Calculated properties

DFT (r2SCAN) gives monoclinic ScGaO3 (space group C2/m, #12) a volumetric mass density of 4.59 g/cm³, an energy above the convex hull of competing phases of 0 meV/atom and a cohesive energy of the solid of 6.05 eV atom⁻¹. DFT (r2SCAN) gives orthorhombic Ca3Ni2Sn7 (space group Cmmm, #65) a width of the hyperbolic energy window of 0.00 eV, a CIE 1976 a,b chroma of 7, a L* colour parameter of 76.3, an a* (CIE 1976 L*a*b*) of 4, a b* color value (+ yellow, − blue) of -5 and a smallest principal plasma frequency ħω_p of 2.88 eV. DFT (r2SCAN) predicts that the (100) facet of orthorhombic scandium chromite (ScCrO3) (space group Pnma, #62) has a surface energy per unit area of 1.90 J m⁻². hybrid DFT (HSE06) gives monoclinic Y2GeP (space group C2/m, #12) an atomic volume of 24.5 Å³/atom. DFT (r2SCAN) gives the rocksalt indium arsenide (100) surface (space group Fm-3m, #225) a work function φ of 4.70 eV. When InAs (F-43m) is measured, the work function is 4.55 eV (300 K, photoelectric emission). DFT-PBEsol gives Ir3Ge7 (space group Im-3m) a shear modulus of 96 GPa and an E-modulus of 241 GPa. DFT (r2SCAN) gives half-Heusler ZrCoBi a volumetric mass density of 10.09 g/cm³, an energy above the convex hull of competing phases of -94 meV/atom and a cohesive energy of the solid of 4.65 eV atom⁻¹. DFT (r2SCAN) predicts that cubic cobalt digermanide (CoGe2) (space group Fm-3m, #225) has a formation energy of -0.01 eV atom⁻¹.